Computed values

| formula | symmetry | functional | remark | result |
|---|---|---|---|---|
| Ni4MnCl10 | C2/m | r²SCAN+U | - | cell volume per atom 22 Å^3/atom |
| rhombohedral SmScP₂ | R-3m, no. 166 | r2SCAN | 4f levels left out | theoretical bandgap 0.0 eV |
| trigonal HgW₂Se₄ | P-3m1, no. 164 | r²SCAN+rVV10 | - | magnetic moment 0.0 μB/atom |
| hexagonal LaPdP | P-6m2, no. 187 | r2SCAN | - | crystallographic density Dx 7.22 g/cc; energy relative to the most stable decomposition products 13 meV atom⁻¹; cohesive energy (E_coh) 5.23 eV/atom; total DOS at the Fermi energy 0.27 per eV per atom |
| Ti2N2S | P-3m1 | HSE06 | - | theoretical bandgap 0.3 eV |
| rhombohedral Sr₃Os₂O₉ | R-3m, no. 166 | PBE | - | cell volume per atom 13 Å^3/atom |
| CsBi2Fe2O7 | P312 | r²SCAN+U | - | crystallographic density Dx 6.18 g/cc; energy relative to the most stable decomposition products 104 meV atom⁻¹; total DOS at the Fermi energy 0.03 per eV per atom |
| orthorhombic Li₂CoCrO₄ | Imma, no. 74 | r²SCANh | - | formation enthalpy -2.1 eV/atom |
| RbCo2O4 | I-4 | HSE06 | - | magnetic moment 0.1 μB/atom |
| rhombohedral LiInS₂ | R-3m, no. 166 | r2SCAN | - | first-step gravimetric O₂ capacity 13.8 % |
| rhombohedral K₃SbSe₄ | R3c, no. 161 | HSEsol | - | theoretical bandgap 2.5 eV |
| rhombohedral LiScO₂ | R-3m, no. 166 | r2SCAN | - | formation enthalpy -3.2 eV/atom |
| orthorhombic BaAg₂SnS₄ | I222, no. 23 | r²SCAN+rVV10 | - | magnetic moment 0.0 μB/atom |
| rhombohedral Mn₃Cr₂I₁₂ | R-3, no. 148 | r²SCAN+U+rVV10 | - | formation enthalpy -0.6 eV/atom |
| monoclinic Rb₆Fe₂O₅ | Cm, no. 8 | r2SCAN | - | formation enthalpy -1.4 eV/atom |
| Y2MnCrO7 | Imma | HSE06 | - | theoretical bandgap 2.3 eV |